Computed values

[r2SCAN+rVV10] a free-standing (110) film of 8 cation layers cut from cubic (fluorite, Fm-3m) CeO2, with 4 HF taken up on each face per 42 Å² cell (remark: not checked against measurements; sensitive to the arrangement of H; the k-mesh can miss a band edge): IP (average of both sides) = 7.67 eV, E_vac − E_CBM averaged over both faces = 5.50 eV, calculated Eg (counting any surface states) = 2.16 eV
[HSE06 on r2SCAN+rVV10 geometries] unsupported 8-cation-layer (001) slab cleaved from ferroelectric o-Hf0.5Zr0.5O2 (Pca21), polarization along c, alternating Hf and Zr planes, 1 F⁻ adsorbed on the positive surface and as many O replaced by F on the negative surface per 26 Å² cell (remark: this method missed its lab check; the k-mesh can miss a band edge): bulk-referenced IP on the positive side of the polarization = 7.58 eV, IE from the bulk valence band edge (P⁻ face) = 8.26 eV
[one-shot HSE06 on r2SCAN+rVV10 orbitals and geometries] I41/amd TiO2 (anatase) as a freestanding (100) slab 9 cation layers thick, zero adsorbate coverage (remark: this method missed its lab check; the k-mesh can miss a band edge): bulk-referenced ionization potential (average of the two surfaces) = 8.14 eV
[one-shot HSE06 on r2SCAN+rVV10 orbitals and geometries] a free-standing (110) film of 12 cation layers cut from polar orthorhombic (Pca21) ZrO2, polar axis c, bare (remark: this method missed its lab check; the k-mesh can miss a band edge): bulk-referenced ionization potential (average of the two surfaces) = 6.86 eV
[r2SCAN+rVV10] substrate-free ultrathin HfO2 film (polar orthorhombic Pmn21 parent phase, (010) orientation, 6 cation layers), orientation given in the axes of a 3.4 × 5.1 × 3.8 Å cell, both faces clean (remark: not checked against measurements; the k-mesh can miss a band edge): IP (average of both sides) = 8.23 eV, E_vac − E_CBM averaged over both faces = 3.56 eV, calculated Eg (counting any surface states) = 4.67 eV
[one-shot HSE06 on r2SCAN+rVV10 orbitals and geometries] free-standing (-111) slab of monoclinic (P21/c) ZrO2 with 6 cation layers, La-doped in the top cation layer, 2 La on Zr sites and 1 oxygen vacancy per 44 Å², unpassivated (remark: not checked against measurements; the k-mesh can miss a band edge): IE (dopant-side face) = 6.10 eV, ionization potential on the side away from the dopants = 7.60 eV, EA (surface nearest the dopants) = 1.04 eV, far-side electron affinity = 2.54 eV, calculated Eg (counting any surface states) = 5.06 eV
[r2SCAN+rVV10] a free-standing (100) film of 8 cation layers cut from rock salt (Fm-3m) MgO, 2×2 cell, with 2 HF taken up on each face per 35 Å² cell (remark: not checked against measurements; sensitive to the arrangement of H; the k-mesh can miss a band edge): IP (average of both sides) = 6.59 eV, E_vac − E_CBM averaged over both faces = 1.60 eV, calculated Eg (counting any surface states) = 5.00 eV
[one-shot HSE06 on r2SCAN+rVV10 orbitals and geometries] free-standing rutile (P42/mnm) GeO2(100) slab with 6 cation layers, zero adsorbate coverage (remark: not checked against measurements; the k-mesh can miss a band edge): IP (average of both sides) = 9.65 eV, E_vac − E_CBM averaged over both faces = 5.68 eV, calculated Eg (counting any surface states) = 3.97 eV
[HSE06 on r2SCAN+rVV10 geometries] (001)-cut slab of θ-Al2O3 (C2/m) with 6 cationic layers and vacuum on both sides, orientation referred to a 11.8 Å × 2.9 Å × 5.6 Å cell, in-plane strain εxx = εyy = +2%, uncovered faces (remark: this method missed its lab check; the k-mesh can miss a band edge): bulk-referenced ionization potential (average of the two surfaces) = 10.55 eV